| Formula | Space group | System | Method | Remark | Result |
|---|---|---|---|---|---|
| GdAg$_9$Au$_{17}$ | Imm2 | dilute Gd impurity | r²SCAN | with the Gd on Ag | dopant heat of solution ΔH$_{sol}$ -1.99 eV; dopant solution energy at the solubility limit 0.76 eV; volume change per dopant atom 10.6 Å³; binding energy of the impurity-vacancy pair 0.32 eV |
| ordered Hf$_{0.5}$Zr$_{1.5}$Pd(001) | P4mm | - | r²SCAN | - | DFT-r2SCAN adsorption energy of atomic hydrogen -0.84 eV |